{"compound": "Sr4Pd2Cu", "space_group": "No. 8", "method": "r²SCAN", "Pd 4d electron count per atom (filled states)": 9.7, "normalized first moment of the occupied Pd 4d projected density of states about EF [eV]": -2.73, "Cu 3d electron count per atom (filled states)": 9.9, "normalized first moment of the occupied Cu 3d projected density of states about EF [eV]": -2.74}
{"compound": "Ti2Se3", "space_group": "No. 12", "method": "r²SCAN", "DOS(EF) [per eV per atom]": 0.47}
{"compound": "VMnNi2", "space_group": "P4/mmm", "method": "r²SCAN", "Vzz(V) [×10²¹ V/m²]": 1.07, "ηQ(V)": 0.00, "magnitude of the V quadrupole coupling constant [MHz]": 1.34, "V NQR frequency ν_NQR (highest line) [MHz]": 0.288, "Vzz(Mn) [×10²¹ V/m²]": -0.82, "ηQ(Mn)": 0.00}
{"compound": "RbPbBeBr5", "space_group": "No. 15", "method": "r2SCAN+rVV10", "centre of gravity of the occupied Br 4p states with respect to the top of the valence band [eV]": -1.80}